Task: estimate the DFT-PBEsol result for a thin film exposing the (100) face of AlGa2Ta (approx. thickness 8 Å, Tl instead of the outermost Al).
Answer: density of states within about 0.2 eV of the Fermi level 0.565 states/eV per atom

Task: estimate the DFT-r2SCAN result for the (100) surface of PtPdGeSi [Pmn21] (5.4 Å film).
Answer: density of states within about 0.2 eV of the Fermi level 0.461 states/eV per atom

Task: estimate the DFT-PBE result for the (100) surface of LaCu2Ge2 [I4/mmm] (6.4 Å film).
Answer: density of states within about 0.2 eV of the Fermi level 0.567 states/eV per atom

Q: What does PW91 give for the (010) ordered Hf0.5Zr0.5Si surface [P2_1/m] (3.8 Å thick film)?
A: The density of states within about 0.2 eV of the Fermi level is 0.630 states/eV per atom.

Q: What does DFT-PBEsol give for TiSSe [P3m1]?
A: The density of states within about 0.2 eV of the Fermi level is 0.258 states/eV per atom and the mean Fermi velocity is 3.717 10⁵ m/s.

Q: What does DFT-PBEsol give for AlIn2NSb2 [I-4m2]?
A: The density of states within about 0.2 eV of the Fermi level is 0.317 states/eV per atom.

Q: What does DFT (LDA) give for the (001) tetragonal lanthanum dicarbide surface [I4/mmm] (19.6 Å thick film)?
A: The density of states within about 0.2 eV of the Fermi level is 0.287 states/eV per atom.

Task: estimate the DFT (LDA) result for CdI2-type platinum diselenide.
Answer: density of states within about 0.2 eV of the Fermi level 0.262 states/eV per atom and mean Fermi velocity 4.707 10⁵ m/s